Computed values

high-pressure clinoenstatite (MgSiO3) (C2/c), Nb substituting for Si, 1 in 8 by r²SCAN+rVV10 (remark: doubtful: it includes the strain energy of another functional's geometry) -> substitution energy 2.68 eV
tetragonal WO3 (#113), Zn incorporated on the W sublattice, 1 in 8 by PBEsol (remark: doubtful: the cell isn't fully relaxed) -> substitution energy 10.89 eV
tetragonal Ta4AlSi (#97), (100)-oriented surface, 9.3 Å film by LDA -> work function 3.75 eV
tetragonal BaSrZr2O6 (#121), (100)-oriented surface, 8.7 Å film by PBE0@PBE -> electron affinity 1.35 eV
rhombohedral Ti4Co3 (#148), Sc incorporated on the Ti sublattice (next to 7 Co and 7 Ti), 1 in 16 by BEEF-vdW (remark: doubtful: it includes the strain energy of another functional's geometry) -> substitution energy 0.18 eV
MgAu5Cu4 (P4/mmm) by PET-OMat-S (machine-learned potential) -> volume 15.5 Å³ per atom
MnFe4 (R-3m), (0001) surface, 8.0 Å film by PBEsol -> surface energy 3.20 J/m²
hexagonal Co4PdNi (#187), (11-20)-oriented surface, 6.3 Å film by WC -> work function 4.27 eV